compound, space group, case, theory, remark, result
the aqueous cleavage of the Si-O bond of Si(OSiH3)2(OCH3)-OSiH3 (a cluster model of SiO2) by HF with H3O⁺, -, "3 further explicit waters, etchant at 1 mol/L, its parts already together, associative path", LC-ωPBE-D3(BJ)/SMD//B3LYP-D4, this method missed its lab check, "overall free-energy barrier ΔG‡ (25 °C, largest climb from the reactants or any earlier minimum) 67.0 kJ mol⁻¹; log10 of the pseudo-first-order Eyring rate constant per bond in s⁻¹ at 25 °C and 1 mol/L preassociated etchant 1.0"
"diamond(111), with one H on each top C atom", -, "reaction C-H* + SiMe3(NMe2) → C-SiMe3* + HNMe2 (ligand exchange on a hydrogen-ended surface), 0.88 nm² supercell", r2SCAN+rVV10, a structure isn't fully relaxed, "transition-state interatomic distance of the H–N bond made in the reaction 1.02 Å; transition-state interatomic distance of the Si–C bond made in the reaction 3.35 Å; d(C–H) at the TS (bond cleaved) 2.77 Å; d(Si–N) at the TS (bond cleaved) 2.26 Å; νi(TS), lower bound 49 cm^-1"
gas-phase reaction SiCl3(CH2CH2CH3) + HOSiH2OSiH2OH → SiCl2(CH2CH2CH3)(OSiH2OSiH2OH) + HCl, -, second reactant: a molecular model of a pair of neighbouring silanols; surface modeled: silica, transition-state theory with Eckart tunneling on ωB97M-V//ωB97X-D3(BJ), "not checked against measurements; a proton relay through the neighboring OH wasn't searched, and can be far lower; part of the path wasn't followed, so the barrier may be higher", decadic logarithm of the reaction rate constant in cm³ per molecule per second at 100 °C in the high-pressure limit -24.3; decadic logarithm of the reaction rate constant in cm³ per molecule per second at 200 °C in the high-pressure limit -22.7; decadic logarithm of the reaction rate constant in cm³ per molecule per second at 300 °C in the high-pressure limit -21.6; decadic logarithm of the reaction rate constant in cm³ per molecule per second at 400 °C in the high-pressure limit -20.9
diamond-cubic Ge, Fd-3m, "Pt on Ge's site, net spin 1 μB at charge -1 and 0 μB at charge -2", DD-r2SCAN, "the spin is unsure; the carrier changes its orbital on the way; from an extrapolated curve; such barriers missed their lab check, and real ones can be far lower", "ΔEb for hole capture, q = -2 (classical, from potential energy curves along the configuration coordinate) 0.59 eV"
clean tungsten (110) surface, -, "reaction Hf(OtBu)4 → C16H35HfO4* + H* (by C-H scission; Hf(OtBu)4 = tetrakis(tert-butoxo)hafnium) at a full inhibitor layer of butanal (bound by butanal → C4H7O* + ½ H2; 4.0 per nm²), less one molecule per cell,, 1.48 nm² slab cell, gas phase at 10 Pa", transition-state theory on optB88-vdW//r2SCAN+rVV10, not checked against measurements; with estimated vibrations, "Arrhenius activation energy Ea with the adsorbed state as initial state, T = 250 °C 0.85 eV; log10 of the forward rate constant from the adsorbed state (s⁻¹) at 250 °C 1.5; log kb (base 10, backward reaction, s⁻¹) at 250 °C 6.4; log10 of the reaction probability at 250 °C -6.5"
the gas-phase dissociative ionization e⁻ + InHFCl → InHCl⁺ + F + 2 e⁻, -, -, ωB97M-V//ωB97X-D3(BJ), not checked against measurements, thermodynamic threshold (T = 0 K) 12.16 eV
"wz-AlN with B on 8.33% of all cation sites, added plane by plane to adjacent (0001) layers", -, unstrained Al44B4N48 supercell, DFT-HSE06, -, open-circuit longitudinal sound velocity along the c axis 11.33 km/s
amorphous Si3N4 surface with 4.3 NH2 nm⁻² and 4.3 NH nm⁻², -, "reaction N-H* + Hf(NEtMe)4 → N-Hf(NEtMe)3* + HNEtMe (Hf(NEtMe)4 = tetrakis(ethylmethylamido)hafnium) at a full inhibitor layer of butanal (bound by butanal → C4H8O*; 0.9 per nm²), 1.16 nm² slab cell, gas phase at 10 Pa", transition-state theory on optB88-vdW//r2SCAN+rVV10, not checked against measurements; crowded by its periodic images; its edge-sharing tetrahedra may be unusually reactive; one patch of a glass that a learned potential made; the slab has a lower form; with estimated vibrations, "log10(r_net / s⁻¹) per site at 150 °C, competing reactions neglected 3.7; log10(r_net / s⁻¹) per site at 250 °C, competing reactions neglected 3.7; log10(r_net / s⁻¹) per site at 350 °C, competing reactions neglected 2.4"
amorphous InGaZnO4, -, "O atom (neighbours Ga at 1.82 Å (which has 4 O), Zn at 1.96 Å (5 O), Zn at 1.98 Å (4 O)), defect-free, quenched sample 8, rearranged to a lower form, 1 eV broadening, energy scale calibrated to ZnO's measured peak", LAK with a full core hole on r2SCAN geometries, such values missed their lab check; a learned potential made the glass, O K-edge absorption onset at a cross section of 0.25 Mb 531.63 eV; O K-edge XAS centroid (528–548 eV) 538.34 eV; photon energy of the 1st of 4 absorption maxima at the oxygen K edge 533.3 eV; energy position of oxygen K-edge XANES peak 2 of 4 535.4 eV; hν at O K-edge XAS peak 3 of 4 537.4 eV; position of the 4th of 4 absorption peaks at the O K edge 542.3 eV
"Cu2O(100) surface bearing 5.6 bridging OH groups per nm², representing the native oxide of copper", -, "reaction O-H* + HfCpCl3 → O-HfCl3* + CpH (HfCpCl3 = trichloro(cyclopentadienyl)hafnium), 1.43 nm² slab cell, gas phase at 10 Pa", transition-state theory on rev-vdW-DF2//r2SCAN+rVV10, this method missed its lab check on sticking probabilities; includes a rearrangement of the surface; with estimated vibrations, "log10(r_net / s⁻¹) per site at 150 °C, competing reactions neglected 0.0; log10(r_net / s⁻¹) per site at 250 °C, competing reactions neglected -0.3; log10(r_net / s⁻¹) per site at 350 °C, competing reactions neglected -0.5; log10(r_net / s⁻¹) per site at 450 °C, competing reactions neglected -0.6"
gas-phase dissociative electron attachment e⁻ + TeCl(NHMe) → TeCl + NHMe⁻, -, -, ωB97M-V//ωB97X-D3(BJ), not checked against measurements, thermodynamic threshold (T = 0 K) 1.75 eV
"V_O complex with 2 N replacing 2 neighboring O, near the a-Al2O3/a-In3GaZn2O8 interface", -, 0.4 angstroms inside the In3GaZn2O8 (amorphous) from interface 1, DFT-HSE06, one site in one model; this method missed its lab check, "isotropic N-14 hyperfine coupling constant of the atom with the largest spin density, charge state +3 30.4 MHz"
a-Al2O3 with an OH site density of 7.2 sites/nm², -, "reaction O-H* + Mo(NtBu)2(NMe2)2 → O-Mo(NtBu)2(NMe2)* + HNMe2 (Mo(NtBu)2(NMe2)2 = bis(tert-butylimido)bis(dimethylamido)molybdenum) at a full inhibitor layer of bis(dimethylamino)dimethylsilane (bound by SiMe2(NMe2)2 + H* → SiC4H12N* + C2H7N; 1.8 per nm²), less one molecule per cell,, surface cell area 1.11 nm²", rev-vdW-DF2//r2SCAN+rVV10, not checked against measurements; one patch of a glass that a learned potential made; the slab has a lower form, "final-state energy with products adsorbed, relative to reactants at infinite separation -1.26 eV; E(separated products) − E(separated reactants) -1.11 eV"
aqueous Si–N bond hydrolysis in the silicon nitride model cluster SiF3-NHSiH3 with assistance from H2PO4⁻, -, "extra explicit waters: 3, etchant: 1 M, mechanism: associative", r2SCAN-D4/SMD//B3LYP-D4, this method missed its lab check; ωB97M-V's Si-N barriers are far below those from measured etch rates, "overall free-energy barrier ΔG‡ (25 °C, largest climb from the reactants or any earlier minimum) 44.6 kJ mol⁻¹; log10 of the pseudo-first-order Eyring rate constant per bond in s⁻¹ at 25 °C and 1 mol/L etchant 5.0"
non-crystalline In–Ga–Zn oxide with [In]:[Ga]:[Zn] = 1:1:2, -, "In atom (neighbours O at 2.09, 2.12, 2.14, 2.16 and 2.37 Å; nearest metal Ga at 3.08 Å; 4.77 Å from the defect) at an O vacancy holding one H (charge 0; as H on metal; the missing O was bonded to 1 In and 2 Zn; nearest metals In at 1.6 Å, Zn at 2.2 Å, Zn at 2.4 Å, Zn at 3.1 Å and Ga at 3.4 Å)", DFT-r2SCAN, not checked against measurements; a learned potential made the glass; it may ionize in a larger cell; this method's Ga and In couplings were 30 to 70% too small in two measured radicals; the isotropic part lacks core polarization; this form is never the stable one in HSE06, a_iso(¹¹⁵In) 316 MHz; ¹¹⁵In A-tensor principal value (smallest by absolute value) 311 MHz; principal value of A(¹¹⁵In) with the second-largest magnitude 312 MHz; strongest principal hyperfine coupling to the indium-115 nucleus 325 MHz
bixbyite diindium trioxide, Ia-3, "Cu_i center, 1×10²⁰ cm⁻³ of defects in the +1 charge state, neglecting phonon-carrier scattering", r2SCAN + T-matrix and Boltzmann transport, "this method missed its lab check on dopants that give free carriers; the defect's scattering is probably a little low; rough, as an atom is too loosely held to be harmonic", average phonon-defect scattering rate at 0.5 THz 0.80 ns⁻¹; average phonon-defect scattering rate at 1 THz 48 ns⁻¹; average phonon-defect scattering rate at 1.5 THz 270 ns⁻¹; average phonon-defect scattering rate at 2 THz 66 ns⁻¹; average phonon-defect scattering rate at 3 THz 80 ns⁻¹; average phonon-defect scattering rate at 4 THz 74 ns⁻¹